Computed values

scandium monobismuthide (P213) by DFT (PBEsol) -> V/N 24.7 Å³ per atom